{"compound": "orthorhombic Ru2Ni3Si10", "space_group": "Immm", "method": "LDA", "average DOS within approximately ±0.4 eV of the Fermi level [states/eV per atom]": 0.297}